Crystal & Space group & Functional & Formation energy [eV atom⁻¹] \\
\hline
monoclinic SrMg5Te6 & C2/m & r2SCAN & -1.13 \\